crystal  symmetry  system  theory  result
AuSiY  P-62m, No. 189  (10-10) facet, thickness t = 18.0 Å  HSE  vacuum work function 2.88 eV
Al5NbTiW  P4/mmm, No. 123  Ge_Al (next to 6 Al, 2 Nb, 2 Ti and 2 W), 1 out of 20  r²SCAN  a 3.917 angstrom; c lattice constant 8.227 angstrom; avg. dopant–NN distance (12 neighbors) 2.827 angstrom; ΔV_atom/V_atom -0.084 %